Q: What does r2SCAN+U give for tetragonal RuFe$_{2}$Sr$_{3}$O$_{9}$ (space group P4/mmm)?
A: The elastic constant (C11) is 319 GPa, the elastic constant (C12) is 99.4 GPa, the elastic constant (C13) is 102 GPa, the elastic constant (C33) is 229 GPa, the elastic constant (C44) is 92.3 GPa and the elastic constant (C66) is 99.6 GPa.

Q: What does HSE give for GdSb5O12 (space group R-3m)?
A: The calculated band gap is 4.68 eV.

Task: estimate the r²SCAN result for hexagonal InRuLa$_{3}$ (space group P6$_{3}$/mmc).
Answer: permittivity at 633 nm (ε1) -3.7 and permittivity at 633 nm (ε2) 17

Task: estimate the HSE result for monoclinic CuPb$_{2}$Cl$_{6}$ (space group P2$_{1}$/c).
Answer: calculated least direct gap 2.70 eV and calculated band gap with spin-orbit coupling 2.65 eV

Task: estimate the r²SCAN result for orthorhombic Pd$_{3}$Ni (space group Cmcm).
Answer: energy above hull 32 meV/atom, cohesive energy 4.23 eV/atom and density 11.12 g/cm³

Task: estimate the r2SCAN+rVV10 result for CsLiReBr6 (space group P-31c).
Answer: field gradient Vzz (Br) 33.0 ×10²¹ V/m², field gradient's asymmetry (Br) 0.16, quadrupole coupling size (Br) 246 MHz and highest NQR line (Br) 124 MHz

Task: estimate the r²SCAN result for monoclinic SnZnSi$_{2}$O$_{6}$ (space group C2/c).
Answer: hole mass (at 3° from c) 2.1 m_e, hole mass (at 3° from the normal to the bc plane) 19 m_e and hole mass (along b) 22 m_e

Q: What does r²SCAN give for triclinic Al$_{2}$Ga$_{2}$Zn$_{3}$ (space group P$\bar{1}$)?
A: The elastic constant (C11) is 142 GPa, the elastic constant (C12) is 51.5 GPa, the elastic constant (C13) is 53.7 GPa, the elastic constant (C22) is 88.9 GPa, the elastic constant (C23) is 60.3 GPa and the elastic constant (C33) is 107 GPa.

Q: What does r2SCAN+rVV10 give for monoclinic SnK$_{2}$RbSb$_{3}$ (space group Cm)?
A: The mean Bader charge (Rb) is 0.72 e, the mean Bader charge (K) is 0.76 e, the mean Bader charge (Sn) is -0.07 e and the mean Bader charge (Sb) is -0.72 e.

Task: estimate the r²SCAN result for tetragonal SnPd$_{4}$La$_{2}$P$_{3}$ (space group P$\bar{4}$m2).
Answer: states at the Fermi level per eV per atom of its element (La 5d) 0.40, states at the Fermi level per eV per atom of its element (La 4f) 0.078, states at the Fermi level per eV per atom of its element (Pd 4d) 0.30, states at the Fermi level per eV per atom of its element (Sn 5s) 0.087, states at the Fermi level per eV per atom of its element (Sn 5p) 0.23 and states at the Fermi level per eV per atom of its element (P 3p) 0.41

Task: estimate the r2SCAN+U+rVV10 result for monoclinic VLi$_{4}$Br$_{6}$F (space group Cm).
Answer: electrons per atom (filled shells, V 3d) 3.3, band centre from the valence band top (filled shells, V 3d) -1.50 eV, electrons per atom (filled shells, Br 4p) 5.5, band centre from the valence band top (filled shells, Br 4p) -1.73 eV, electrons per atom (filled shells, F 2p) 5.9 and band centre from the valence band top (filled shells, F 2p) -4.37 eV

Q: What does HSE give for monoclinic Ag$_{2}$BaSiTe$_{2}$S$_{2}$ (space group C2)?
A: The calculated least direct gap is 1.18 eV, the calculated band gap with spin-orbit coupling is 1.18 eV and the calculated least direct gap with spin-orbit coupling is 1.18 eV.